First-principles data

GGA-PBEsol run on antipolar orthorhombic (Pbca) Hf0.5Zr0.5O2 with Ta on 3.12% of the cation sites and N on 1.56% of the anion sites, stress-free, one quasi-random Zr16Hf15TaO63N cell (remark: not checked against measurements) finished: shortest pseudocubic lattice parameter = 5.003 Å, pseudocubic lattice parameter bpc, with apc ≤ bpc ≤ cpc = 5.058 Å, largest of the three pseudocubic cell lengths = 5.229 Å